Calculated properties

We ran r2SCAN on an O atom (bonded to 1 In and 2 Ga; 3.45 Å from the defect) at an O vacancy (charge +2; the missing O was bonded to 1 In, 1 Ga and 1 Zn; nearest metals In at 2.4 Å, Zn at 2.5 Å, Ga at 3.0 Å, Ga at 3.4 Å and Zn at 3.8 Å) in amorphous InGaZnO4 of low density (4.75 g/cm³) (remark: such values missed their lab check; a learned potential made the glass; includes a lasting rearrangement of the glass) and found that its C_Q (e²qQ/h) of ¹⁷O is 5.18 MHz and its quadrupole asymmetry parameter η is 0.79.
When an O atom (bonded to 3 In; 3.70 Å from the defect) at interstitial H (charge +1; as a hydroxyl; nearest metals In at 2.3 Å, In at 2.6 Å, In at 2.7 Å, In at 2.7 Å and Ga at 3.0 Å) in amorphous In-Ga-Zn oxide (In:Ga:Zn = 2:2:1) is calculated with HSE06 on r2SCAN geometries (remark: such values missed their lab check; a learned potential made the glass; includes a lasting rearrangement of the glass), the C_Q (e²qQ/h) of ¹⁷O is 5.13 MHz.